DFT results

amorphous InGaZnO_x (In/Ga/Zn molar ratio 1/1/4), Zn atom (with a share of the trapped electrons; neighbours O at 2.00, 2.01 and 2.03 Å; nearest metal Zn at 2.61 Å; 1.9 Å from the defect) at an O vacancy (charge 0; the missing O was bonded to 4 Zn; nearest metals Zn at 1.6 Å, Zn at 1.9 Å, Zn at 1.9 Å, Zn at 3.0 Å and In at 3.6 Å)
functional: r²SCAN
remark: a learned potential made the glass
gain ΔN<sub>s</sub> in sphere-integrated s-state occupation, referenced to the same atom in the defect-free system: 0.05

amorphous In-Ga-Zn oxide (In:Ga:Zn = 4:2:3), Zn atom (with a share of the trapped electrons; neighbours O at 1.93, 2.00 and 2.08 Å; nearest metal In at 2.52 Å; 1.8 Å from the defect) at an O vacancy with one H 2.7 Å away (charge -1; as H on metal; the missing O was bonded to 1 In, 1 Ga and 1 Zn; the metals nearest to the vacant site are Zn at 1.8 Å, In at 1.8 Å, In at 2.8 Å, In at 2.9 Å and Ga at 3.1 Å)
functional: r²SCAN
remark: a learned potential made the glass; metals trap two of the electrons, and in HSE06 such forms are almost never as stable as charge +1
gain ΔN<sub>s</sub> in sphere-integrated s-state occupation, referenced to the same atom in the defect-free system: 0.05

amorphous indium gallium oxide with an atomic In:Ga ratio of 1:2, Ga atom (with a share of the trapped electrons; neighbours O at 1.89, 1.95 and 2.01 Å; nearest metal In at 2.78 Å; 1.53 Å from the defect) at an O vacancy (charge 0; the missing O was bonded to 3 Ga; nearest metals Ga at 1.5 Å, In at 2.2 Å, Ga at 2.8 Å, Ga at 2.9 Å and Ga at 3.4 Å)
functional: r²SCAN
remark: a learned potential made the glass
gain ΔN<sub>s</sub> in sphere-integrated s-state occupation, referenced to the same atom in the defect-free system: 0.11

amorphous In-Ga-Zn oxide (In:Ga:Zn = 5:1:6), In atom (with a share of the trapped electrons; neighbours O at 2.09, 2.25 and 2.32 Å; H at 2.21 Å; nearest metal In at 2.88 Å; 1.92 Å from the defect) at an O vacancy with one H 2.5 Å away (charge -1; as H on metal; the missing O was bonded to 3 In; the metals nearest to the vacant site are In at 1.9 Å, In at 2.2 Å, In at 2.4 Å, In at 2.5 Å and Ga at 3.6 Å)
functional: r²SCAN
remark: a learned potential made the glass; it may ionize in a larger cell; metals trap two of the electrons, and in HSE06 such forms are almost never as stable as charge +1; includes a lasting rearrangement of the glass
gain ΔN<sub>s</sub> in sphere-integrated s-state occupation, referenced to the same atom in the defect-free system: 0.16

amorphous InGaZnO_x (In/Ga/Zn molar ratio 2/3/1), Zn atom (with a share of the trapped electrons; neighbours O at 1.95, 1.96 and 2.34 Å; nearest metal In at 2.53 Å; 0.93 Å from the defect) at an O vacancy with one H 2.9 Å away (charge -1; as H on metal; the missing O was bonded to 2 In and 2 Ga; the metals nearest to the vacant site are Zn at 0.9 Å, In at 2.2 Å, In at 2.4 Å, Ga at 2.6 Å and Zn at 3.4 Å)
functional: r²SCAN
remark: a learned potential made the glass; metals trap two of the electrons, and in HSE06 such forms are almost never as stable as charge +1
gain ΔN<sub>s</sub> in sphere-integrated s-state occupation, referenced to the same atom in the defect-free system: 0.14

amorphous gallium zinc oxide with an atomic Ga:Zn ratio of 2:1, Zn atom (with a share of the trapped electrons; neighbours O at 1.99, 2.10 and 2.35 Å; nearest metal Ga at 2.37 Å; 3.24 Å from the defect) at an O vacancy holding one H (charge -1; as H on metal; the missing O was bonded to 2 Ga and 2 Zn; nearest metals Ga at 1.6 Å, Ga at 2.1 Å, Zn at 2.4 Å, Zn at 3.3 Å and Zn at 3.4 Å)
functional: r²SCAN
remark: a learned potential made the glass; metals trap two of the electrons; includes a lasting rearrangement of the glass
gain ΔN<sub>s</sub> in sphere-integrated s-state occupation, referenced to the same atom in the defect-free system: 0.15

amorphous InGaZnO_x (In/Ga/Zn molar ratio 1/1/2), Ga atom (with a share of the trapped electrons; neighbours O at 1.85 and 1.86 Å; nearest metal In at 2.76 Å; 2.73 Å from the defect) at an O vacancy (charge 0; the missing O was bonded to 1 In and 2 Zn; nearest metals Zn at 1.9 Å, Zn at 2.0 Å, Ga at 2.7 Å, In at 2.7 Å and Zn at 3.5 Å)
functional: r²SCAN
remark: a learned potential made the glass
gain ΔN<sub>s</sub> in sphere-integrated s-state occupation, referenced to the same atom in the defect-free system: 0.15

amorphous gallium zinc oxide with an atomic Ga:Zn ratio of 5:1, Ga atom (with a share of the trapped electrons; neighbours O at 1.89, 1.93 and 1.96 Å; H at 2.13 Å; nearest metal Ga at 2.51 Å; 1.59 Å from the defect) at an O vacancy holding one H (charge -1; as H on metal; the missing O was bonded to 3 Ga; nearest metals Ga at 1.6 Å, Ga at 2.1 Å, Ga at 2.2 Å, Zn at 3.2 Å and Ga at 3.6 Å)
functional: r²SCAN
remark: a learned potential made the glass; metals trap two of the electrons
gain ΔN<sub>s</sub> in sphere-integrated s-state occupation, referenced to the same atom in the defect-free system: 0.07